Cu3In3SiSe8 (P-4) was studied in PET-OMAD-S (machine-learned potential), where its E_form equals -0.40 eV/atom.